Calculated properties

- potassium tantalate [C2/c], neutral tantalum vacancy (6-fold site), supercell of 40 atoms: HSE06 calculated largest eigenvalue gap in the neighborhood of the Fermi level 4.243 eV, calculated energy of the lowest unoccupied state relative to the highest occupied state 0.257 eV, cell spin magnetic moment 1 Bohr magnetons, highest spin moment of any atom 0.200 Bohr magnetons; vs measured: KTaO3 (Pm-3m): band gap 3.5 eV (n-type)